Computed values

Crystal  Space group  Case  Method  Remark  Result
non-crystalline SiO₂ with 4.1 surface OH groups per square nanometer  -  MoO2Cl2 adsorbed on a full inhibitor layer of benzotriazole (bound by benzotriazole + OH* → C6H4N3* + H2O; 2.1 per nm²), less one molecule per cell,, 1.45 nm² cell  transition-state theory on HSE06-D3(BJ)//r2SCAN+rVV10  not checked against measurements; a better pose may have been missed; one patch of a glass that a learned potential made; the reference layer relaxed to a lower form; the slab has a lower form; with estimated vibrations  activation energy for molecular desorption from the Arrhenius equation at 400 °C 0.83 eV; log10 of the rate constant for non-dissociative desorption in s⁻¹ at 250 °C 9.5; log10 of the rate constant for non-dissociative desorption in s⁻¹ at 400 °C 11.3; log10 of the rate constant for non-dissociative desorption in s⁻¹ at 550 °C 12.4
the aqueous equilibrium [WO2(C2H4O2)(OH)2(H2O)] + C2H4O2 ⇌ [WO2(C2H4O2)2(OH)2] + H2O  -  ligand, in any protonation state: acetate  PBE0-D3(BJ)/SMD//B3LYP-D4 with 12 explicit outer waters  not checked against measurements, and ωB97M-V/SMD's mean absolute error on binding constants is 1.8 log units  log10 equilibrium constant (25 °C) -2.1
m-ZrO₂  -  Naᵢ center, in the lowest form on its migration path  DFT-PBEsol  a rival form or path lies close; not checked against measurements  Ω_rel for q = +1 with EF at the valence-band maximum 8.4 Å3; charge-state +1 relaxation volume, Fermi level pinned to the conduction band edge 9.4 Å3
zinc-blende GaAs  F4̄3m, no. 216  Mo_Ga center, charge -1, no free-carrier scattering, 1e20 defects/cm³  PBEsol (partly with r2SCAN force constants) + T-matrix and Boltzmann transport  the same calculation in r2SCAN missed its lab check on dopants that give free carriers; the change in the bonds probably reaches beyond the atoms calculated; from a small supercell, whose images affect the defect strongly; sensitive to a small gap between the defect's levels  avg. phonon-defect scattering rate (ΔM only, f = 0.5 THz) 0.0020 ns⁻¹; avg. phonon-defect scattering rate (ΔM only, f = 1 THz) 0.045 ns⁻¹; avg. phonon-defect scattering rate (ΔM only, f = 1.5 THz) 0.56 ns⁻¹; avg. phonon-defect scattering rate (ΔM only, f = 2 THz) 4.7 ns⁻¹; avg. phonon-defect scattering rate (ΔM only, f = 3 THz) 4.1 ns⁻¹; avg. phonon-defect scattering rate (ΔM only, f = 4 THz) 1.0 ns⁻¹
amorphous InGaZnO4 (cooled at 270 K/ps)  -  O atom (bonded to 2 Ga and 1 Zn; 3.15 Å from the defect) at an O vacancy holding one H (charge -1; as H on metal; the missing O was bonded to 1 In and 3 Zn; nearest metals In at 1.6 Å, In at 1.8 Å, Zn at 2.0 Å, Zn at 3.6 Å and In at 3.9 Å)  HSE06 on r2SCAN geometries  such values missed their lab check; a learned potential made the glass; metals trap two of the electrons, and in HSE06 such forms are almost never as stable as charge +1; includes a lasting rearrangement of the glass  ¹⁷O quadrupole coupling C_Q (eQV_zz/h) 5.79 MHz
gaseous GeCl3(PMe3)  -  name: trichloro(trimethylphosphine)germanium  ωB97M-V//ωB97X-D3(BJ)  not checked against measurements  adiabatic IP 5.74 eV
one hafnium atom on an unsupported, defect-free monolayer of 1T-PtS₂  -  where it lands  r2SCAN+rVV10  -  QB(Hf) 2.04 e; Hirshfeld spin population of Hf, N↑ − N↓ 0.00 μ_B; total magnetization 0 μ_B; shortest Hf-S distance 2.40 Å; shortest Hf-Pt distance 2.56 Å
Ru(0001), with a quarter layer of O in hcp hollows (2×2)  -  surface Ru atom (bonded to O and 9 Ru, and to C of the adsorbate; 1.1 Å below the adsorbate-free surface's top heavy atom) beside intact adsorbed COS, coverage 0.99 per nm²  PBEsol ΔSCF on r2SCAN+rVV10 geometries  its lab check passed, but had no case like this; partly dissociated, with a bond stretched by over 18%; at best metastable, as a reacted form is lower  Fermi-referenced Ru 3d5/2 XPS binding energy calibrated to a single measured peak 280.05 eV; ΔEB(Ru 3d5/2) relative to the substrate line 0.06 eV
otherwise H-terminated GaN(0001) under −1.5% in-plane strain  -  reaction CH3* + H* → CH4(g) (recombinative desorption) at two neighbouring top atoms (Ga-CH3 and Ga-H), H on three top atoms in four, 1.02 nm² cell  r2SCAN+rVV10  -  zero-point correction to the activation barrier -0.08 eV; ZPE contribution to the reaction energy, taken to the separated products 0.01 eV
clean, unfunctionalized surface of amorphous HfO₂  -  HfCl4 adsorbed on a full inhibitor layer of (dimethylamino)trimethylsilane (bound by SiMe3(NMe2) → SiC3H9* + C2H6N*; 0.8 per nm²), 1.19 nm² cell  optB88-vdW//r2SCAN+rVV10  not checked against measurements; one patch of a glass that a learned potential made  molecular adsorption energy, E(surface + molecule) − E(surface) − E(molecule) -2.90 eV
the gas-phase dissociation RhCp(CO)2 → Rh(CO)2 + Cp  -  -  r2SCAN-D4//ωB97X-D3(BJ)  not checked against measurements  bond dissociation energy at 0 K 3.73 eV
amorphous InZnO_x (In/Zn = 1/1)  -  In atom (bonded to 5 O; to 6 O without the defect; 2.29 Å from the defect) at an O vacancy (charge +2; the missing O was bonded to 4 In; nearest metals In at 2.3 Å, In at 2.3 Å, In at 2.3 Å, In at 2.5 Å and In at 3.3 Å)  DFT-r2SCAN  such values missed their lab check, which had only other elements; a learned potential made the glass; the structure isn't a minimum in HSE06; includes a lasting rearrangement of the glass  quadrupole coupling constant C_Q of ¹¹⁵In 283 MHz; quadrupolar asymmetry parameter ηQ 0.76
an adlayer of CHC on Al-terminated RuAl(100)  -  1.07 nm² cell  rev-vdW-DF2  not checked against measurements  adlayer formation energy per adsorbate at 0.9/nm², with gaseous CH₄ and H₂ as reference states 3.45 eV; adlayer formation energy per adsorbate at 1.9/nm², with gaseous CH₄ and H₂ as reference states 3.44 eV; adlayer formation energy per adsorbate at 3.7/nm², with gaseous CH₄ and H₂ as reference states 3.45 eV; adlayer formation energy per adsorbate at 5.6/nm², with gaseous CH₄ and H₂ as reference states 3.49 eV; adlayer formation energy per adsorbate at 7.4/nm², with gaseous CH₄ and H₂ as reference states 3.52 eV; adlayer formation energy per adsorbate at 8.4/nm², with gaseous CH₄ and H₂ as reference states 3.58 eV
Sn₄IrLi  I4/mcm, no. 140  r2SCAN structure  r2SCAN + spin-orbit coupling  -  average Fermi velocity 5.64 ×10⁵ m/s
CuAu-ordered AlGaAs₂  P4̄m2, no. 115  Agᵢ center, an ordered alloy  DFT-r2SCAN  the guest may have taken a host atom's site  nearest-neighbour Ag–As distance, charge state -1 2.43 Å
Nb(110) with 0.8 F per nm² on its terrace  -  etch step *Nb + *F → NbF(g) (the Nb is an adatom, and takes F from the terrace), 1.23 nm² cell  r2SCAN+rVV10  not checked against measurements  ΔE_rxn (to adsorbed products) 0.48 eV; reaction energy to the adsorbed product in its lowest form found 0.30 eV
bare Mo(110)  -  reaction Et2S → C4H9S* + H* (by C-H scission; Et2S = diethyl sulfide), 1.12 nm² cell  optB88-vdW//r2SCAN+rVV10  not checked against measurements  energy of the adsorbed products relative to the separated reactants, with surface annealing -2.43 eV
amorphous InZnO_x (In/Zn = 1/3)  -  O atom (of those within 4 Å) whose 1s level changes most at an O vacancy (charge +2)  LAK with a full core hole on r2SCAN geometries  such values missed their lab check; a learned potential made the glass; some sites include a lasting rearrangement of the glass  site-averaged O K-edge NEXAFS centroid for the 6 atoms with a first coordination shell of 1 In and 3 Zn (528–548 eV window, 1 eV broadening, calibrated to the experimental peak position of ZnO) 538.51 eV; O K-edge XAS centroid (528–548 eV, 1 eV broadening, calibrated to the measured ZnO peak, averaged over the 3 O sites bonded to 4 Zn) 538.45 eV; chemical shift of the O K-edge NEXAFS onset from the same atom's defect-free value, mean across 16 sites -0.29 eV; displacement of the oxygen K-edge absorption threshold energy from the same atom's defect-free value, minimum over 16 sites -1.20 eV; ΔE_onset (O K-edge XAS, same atom with defect minus without, max over 16 sites) 0.44 eV; 1σ scatter of the energy shift of the O K-edge XAS onset over 16 sites 0.43 eV
TaSi2  P6222  dissolved Pt, rich limits set by the pure elements or spontaneous vacancies, ignoring other compounds  DFT-r2SCAN  this method missed its lab check; this route is in doubt  equilibrium Ea for Ta-vacancy-assisted diffusion from the ground-state site, Ta-rich 11.12 eV; equilibrium activation energy Q for diffusion via Ta vacancies in the Si-rich limit, measured from its lowest-energy site 7.68 eV
AlH2(CH3CH(CH3)O) adsorbed on Al-terminated γ-TiAl(110)  -  -  r2SCAN+rVV10//rev-vdW-DF2  the same calculation in rev-vdW-DF2 missed its lab check; some starts fell apart, so it may be short-lived; the slab's lower magnetic state isn't used  E_ads (negative if bound) -2.67 eV; formation energy w.r.t. Al(s) + CH₄(g) + H₂O(g) + H₂(g) -0.09 eV
beta-Si₃N₄  -  Sn_Si center, charge -2, Sn relaxed off the site, like an interstitial beside a vacancy, no free-carrier scattering, 1e20 defects/cm³, averaged over directions  r2SCAN + T-matrix and Boltzmann transport  this method missed its lab check on dopants that give free carriers; this method makes the pure crystal's conductivity far too high  lattice thermal conductivity at 300 K with defect scattering from the mass difference only 85.9 W/mK
bare α-Al2O3(0001)  -  ordered monolayer of the phosphonic acid C12H27O3P (R-PO(OH)2 → RPO3H* + H*, R = dodecyl, H* on a surface anion)  BEEF-vdW on rev-vdW-DF2 geometries  this kind of calculation missed its lab check; at one density or more, protons moved, so the layer isn't quite the equation's product; at one density or more, includes a rearrangement of the surface  grafting density σ with minimum energy per molecule (σ = 2.56, 3.41 or 5.11) 2.56 molecules/nm²
C  Fd-3m  Zr migration by the interstitial mechanism, path: the lowest for long-range travel, charge 0  DFT-r2SCAN  depends on the cell's size; this method missed its lab check  volume of migration, defined as +∂Em/∂p -0.9 Å3; strain derivative of the migration barrier for biaxial strain in the (001) plane (tensile positive), minimum over orientations -276 meV/%; strain derivative of the migration barrier for biaxial strain in the (001) plane (tensile positive), maximum over orientations 547 meV/%; minimum strain derivative of the migration barrier over orientations, uniaxial stress along [110] (tensile strain positive) -393 meV/%; maximum strain derivative of the migration barrier over orientations, uniaxial stress along [110] (tensile strain positive) 317 meV/%
one potassium atom on an unsupported, defect-free monolayer of 1T-PtSe₂  -  -  rev-vdW-DF2 on r2SCAN+rVV10 geometries  the same calculation in r2SCAN+rVV10 missed its lab check  adsorption energy at the most stable site, relative to the isolated atom (positive = bound) 1.79 eV
reactant complex of the gas-phase abstraction Rh(acac)(cod) + H → Rh(CH3C(O)CHC(CH2)O)(cod) + H2  -  doublet; acac: acetylacetonate, cod: 1,5-cyclooctadiene  ωB97X-D3(BJ)  -  length of the C–H bond that is cleaved in the reaction 1.10 Å; Mayer bond index of the C-H bond that the reaction cleaves 0.96; H–H distance (bond formed in the reaction) 4.42 Å; H–H Mayer bond order (bond formed in the reaction) 0.00
Nb3Al2N  P4132  r2SCAN structure  r2SCAN + Boltzmann transport with a constant mean free path  not checked against measurements  transverse orbital magnetoresistance Δρ/ρ at Bλ = 100 T nm (averaged over three axes) 6.4 %; transverse orbital magnetoresistance Δρ/ρ at Bλ = 1000 T nm (averaged over three axes) 150 %; longitudinal orbital magnetoresistance Δρ/ρ at Bℓ = 100 T nm, averaged over three axes 3.1 %; longitudinal orbital magnetoresistance Δρ/ρ at Bℓ = 1000 T nm, averaged over three axes 38 %
gas-phase dissociative ionization e⁻ + SnMe(vinyl) → SnMe⁺ + C2H3 + 2 e⁻  -  -  CCSD(T)//ωB97X-D3(BJ)  not checked against measurements  thermochemical threshold at 0 K 9.57 eV
Rh(acac)3/CH₃CH₂OH thermal ALD process for Rh on Rh(111)  -  doses: 10 Pa for 2 s then 100 Pa for 10 s, with 5 s purges, acac: acetylacetonate  a mean-field microkinetic model on rev-vdW-DF2 (worse than guessing on published processes)  this model missed its lab check; the model has no sink for the precursor's carbon, so any that stays limits growth; no growth of Rh, with solid C favoured; that may be false, as this functional puts deposition too far uphill  net Rh deposition per ALD cycle at 100 °C 0.00 atoms/nm²; net Rh deposition per ALD cycle at 200 °C 0.00 atoms/nm²; net Rh deposition per ALD cycle at 300 °C 0.00 atoms/nm²; net Rh deposition per ALD cycle at 400 °C 0.00 atoms/nm²
gaseous PbOF2⁻  -  doublet, anion of: difluorooxolead  ωB97X-D3(BJ)  -  vibrational wavenumber in the harmonic approximation (mode 1 out of 6, lowest first) 132 1/cm; vibrational wavenumber in the harmonic approximation (mode 2 out of 6, lowest first) 141 1/cm; vibrational wavenumber in the harmonic approximation (mode 3 out of 6, lowest first) 155 1/cm; vibrational wavenumber in the harmonic approximation (mode 4 out of 6, lowest first) 420 1/cm; vibrational wavenumber in the harmonic approximation (mode 5 out of 6, lowest first) 425 1/cm; vibrational wavenumber in the harmonic approximation (mode 6 out of 6, lowest first) 453 1/cm
gaseous Sc(NH2)  -  name: amidoscandium  binary-encounter-Bethe (BEB) theory on Hartree-Fock orbitals with an ωB97M-V threshold  not checked against measurements; its ionization threshold is unsure; Hartree-Fock's electronic state may differ from DFT's  total cross section for ionization by electron impact at 50 eV 7.82 Å²; total cross section for ionization by electron impact at 70 eV 7.72 Å²; total cross section for ionization by electron impact at 100 eV 7.20 Å²; total cross section for ionization by electron impact at 200 eV 5.48 Å²; total cross section for ionization by electron impact at 500 eV 3.16 Å²; total cross section for ionization by electron impact at 1000 eV 1.90 Å²
amorphous GaZnO_x (Ga/Zn = 1/1)  -  O atom (neighbours Zn at 1.89 Å (which has 3 O), Ga at 1.92 Å (4 O), Zn at 2.07 Å (4 O); 2.4 Å from the defect) at an O vacancy (charge +1; the missing O was bonded to 1 Ga and 2 Zn; nearest metals Zn at 1.7 Å, Ga at 1.9 Å, Zn at 2.1 Å, Ga at 3.1 Å and Ga at 3.4 Å)  LAK on r2SCAN geometries  not checked against measurements; a learned potential made the glass; this form is never the stable one in HSE06  isotropic component of the ¹⁷O hyperfine tensor -41.5 MHz; oxygen-17 principal hyperfine parameter A of smallest magnitude -33.9 MHz; ¹⁷O hyperfine principal value (intermediate in magnitude) -34.3 MHz; ¹⁷O hyperfine principal value (largest in magnitude) -56.3 MHz
Ga₂O₃ (amorphous)  -  O atom (neighbours Ga at 1.88 Å (which has 4 O), Ga at 1.88 Å (4 O), Ga at 1.97 Å (4 O); 2.52 Å from the defect) at an O vacancy holding one H (charge +1; as H on metal; the missing O was bonded to 3 Ga; nearest metals Ga at 1.7 Å, Ga at 1.9 Å, Ga at 2.5 Å, Ga at 3.1 Å and Ga at 3.5 Å)  HSE06 ΔSCF on r2SCAN geometries  not checked against measurements; a learned potential made the glass; without the cell's charged background, about 0.2 eV higher per unit of positive charge  O 1s chemical shift in binding energy, referenced to the average of all O sites in the defect-free film 0.25 eV